ZrMoSe3Te (P3m1) (+1% biaxial strain in the (0001) plane, other dimensions held) was studied in HSE03, where its computed VBM–CBM gap equals 0.0 eV.

Within PET-MAD-S 1.6 (machine-learned potential), cubic CdMgCs2Br6 (Fm-3m, #225) is found to have a bulk modulus B of 27 GPa.

Pd5CdSe (P4/mmm) was studied in DFT (PBEsol), where its average volume per atom equals 16 Å3/atom.

Within MACE-MPA-0 (machine-learned potential), rhombohedral Au2Ti2C (R-3m, #166) is found to have a formation energy per atom of -0.6 eV per atom.

orthorhombic WBi2O6 (Aea2, #41) (-2.25% uniaxial strain along [010]) was studied in DFT (PBEsol), where its E(ε) − E(0) equals 1.850 meV/atom and its uniaxial tensile stress (negative in compression) equals -1.904 GPa.

Within DFT (PBEsol), trigonal GaWHfC (P-3m1, #164) is found to have a bulk modulus B of 185 GPa.

Within TASK, orthorhombic HgCaSrF6 (Imm2, #44) is found to have an electron effective mass m* of 1.02 mₑ.

KAu3S2 (P-3m1) was studied in hybrid DFT (HSE06), where its formation energy per atom equals -0.5 eV per atom.